At the HSE12s level, dihafnium nitride (Hf<sub>2</sub>N) [No. 141] shows an atomic volume of 16 Å^3/atom.